Calculated properties

formula & space group & method & formation energy [eV/atom] \\
\hline
HfZrPt12In2 & I4/mmm, No. 139 & MACE-MPA-0 (machine-learned potential) & -0.76 \\
Mg3MnN2O & P4/mmm & r2SCAN & -1.29 \\